Relaxed structures from a DFT study of As on Si's site next to Cl on C's site in SiC (P63mc); 4H polytype, on the Si site with 4 C at 1.89 to 1.90 Å and the C site with 4 Si at 1.88 to 1.90 Å

They can include metastable forms, forms that only their symmetry keeps from distorting, and reference structures, such as a clean host or a free molecule. Many lattices were held, and may come from another functional. Learned potentials proposed many of the starting structures, and made any amorphous part.

A supercell with the defect (1 As, 79 C, 1 Cl and 79 Si atoms), relaxed in r2SCAN:
160
Lattice="-6.1558 10.6622 0 7.6948 -2.6655 -10.0772 -12.3116 -5.3311 0" pbc="T T T"
Si -0.004 -5.322 -10.067
Si -6.186 -0.038 -10.075
Si -3.072 -0.023 -10.061
Si 0.032 -0.037 -10.066
Si -7.737 2.653 -10.072
Si 1.575 2.658 -10.066
Si 0.005 5.342 -10.061
Si 3.071 5.329 -10.076
Si 1.597 -2.67 -10.035
Si 4.576 -2.657 -10.042
Si -4.862 2.514 -9.966
Si -1.284 2.509 -9.959
Si -3.077 6.012 -9.817
C -6.154 -5.319 -8.197
C -3.077 -5.334 -8.196
C -7.702 -2.663 -8.204
C -4.616 -2.659 -8.199
C -1.537 -2.663 -8.204
C 1.506 -2.633 -8.151
C 4.655 -2.635 -8.158
C -9.237 -0.001 -8.188
C -6.168 -0.008 -8.191
C -3.073 -0.001 -8.188
C 0.004 0.005 -8.181
C 3.075 0.003 -8.193
C -4.639 2.646 -8.158
C -10.771 2.657 -8.202
C -7.703 2.659 -8.19
C -1.517 2.651 -8.152
C 1.546 2.668 -8.18
C -6.151 5.335 -8.19
C -0.001 5.333 -8.178
C -3.073 5.302 -8.113
Si -4.622 -6.231 -7.579
Si -6.164 -3.545 -7.581
Si -3.069 -3.549 -7.582
Si -0.004 -3.54 -7.551
Si -7.705 -0.897 -7.557
Si -4.621 -0.885 -7.567
Si -1.531 -0.895 -7.556
Si 4.62 -0.88 -7.56
Si -9.244 1.775 -7.558
Si 3.082 1.773 -7.556
Si -7.691 4.44 -7.568
Si 1.54 4.444 -7.55
Si -3.077 7.143 -7.608
Si 1.535 -0.882 -7.539
Si -6.189 1.756 -7.53
Si -3.076 1.764 -7.545
Si 0.029 1.762 -7.524
Si -4.619 4.447 -7.546
Si -1.536 4.446 -7.538
Si 0.002 7.122 -7.547
C -7.713 -6.217 -5.681
C -9.24 -3.553 -5.663
C -6.182 -3.535 -5.7
C -3.054 -3.538 -5.702
C -10.772 -0.888 -5.657
C -7.699 -0.887 -5.663
C -4.619 -0.867 -5.692
C -1.538 -0.885 -5.663
C -12.314 1.773 -5.653
C -9.236 1.774 -5.661
C -6.163 1.774 -5.653
C -3.077 1.783 -5.663
C -10.776 4.412 -5.699
C -7.683 4.432 -5.689
C -4.621 4.444 -5.662
C -1.534 4.442 -5.652
C -6.156 7.107 -5.659
C -3.081 7.121 -5.668
C 1.535 -0.88 -5.648
C 0.002 1.777 -5.645
Si -6.162 -5.331 -5.097
Si -7.703 -2.665 -5.052
Si -4.617 -2.656 -5.099
Si -1.533 -2.666 -5.051
Si -9.234 5.33 -5.1
Si -3.079 5.346 -5.052
Si -1.549 8.001 -5.051
Si -10.77 -2.664 -5.032
Si -12.311 0.001 -5.032
Si -9.233 0 -5.035
Si -6.156 -0.003 -5.04
Si -3.079 0.001 -5.043
Si -0.002 -0.001 -5.027
Si 3.075 0.002 -5.04
Si -10.777 2.661 -5.047
Si -7.699 2.668 -5.041
Si -4.619 2.671 -5.042
Si -1.539 2.671 -5.031
Si -6.158 5.33 -5.045
Si -4.611 7.997 -5.044
As -10.774 6.223 -3.32
C -7.695 -2.672 -3.156
C -4.616 -2.531 -3.182
C -6.156 0.004 -3.156
C -3.076 0.011 -3.158
C -13.859 2.658 -3.153
C -7.688 2.658 -3.151
C -4.616 2.67 -3.163
C -12.427 5.264 -3.174
C -9.12 5.265 -3.177
C -6.145 5.328 -3.152
C -3.077 5.33 -3.158
C -7.699 7.99 -3.155
C -4.622 7.996 -3.15
C -9.248 -5.333 -3.146
C -10.773 -2.666 -3.147
C -12.308 0.001 -3.145
C -9.23 -0.001 -3.146
C -0.01 -0.002 -3.143
C -10.771 2.671 -3.142
C -1.538 2.668 -3.148
Si -10.785 -4.445 -2.52
Si -7.727 -4.442 -2.516
Si -12.311 -1.777 -2.517
Si -9.234 -1.779 -2.517
Si -6.175 -1.759 -2.51
Si -3.057 -1.755 -2.51
Si -13.854 0.881 -2.528
Si -10.768 0.883 -2.517
Si -7.685 0.886 -2.511
Si -4.616 0.899 -2.524
Si -1.544 0.895 -2.507
Si -15.397 3.549 -2.524
Si -12.328 3.525 -2.517
Si -9.216 3.526 -2.514
Si -6.15 3.552 -2.522
Si -3.078 3.556 -2.524
Si -7.663 6.221 -2.516
Si -4.61 6.219 -2.528
Si -6.158 8.882 -2.517
C -4.615 0.932 -0.65
C -10.786 -4.444 -0.627
C -12.31 -1.775 -0.627
C -9.235 -1.783 -0.625
C -6.213 -1.773 -0.649
C -13.851 0.875 -0.632
C -10.765 0.885 -0.625
C -7.675 0.884 -0.62
C -1.547 0.898 -0.62
C -15.395 3.547 -0.627
C -12.323 3.516 -0.615
C -9.221 3.521 -0.617
C -6.153 3.558 -0.624
C -3.076 3.56 -0.63
C -13.875 6.215 -0.615
Cl -10.767 6.215 -0.565
C -7.67 6.221 -0.614
C -4.609 6.221 -0.631
C -9.174 8.897 -0.645
C -6.156 8.88 -0.624
Si -10.777 -2.665 -0.003
Si -12.307 -0.005 -0.006
Si -9.214 -0.001 -0.005
Si -0.021 -0.002 -0.005
Si -4.612 2.673 -0.007
Si -1.54 2.666 -0.005
Si -3.078 5.324 -0.007
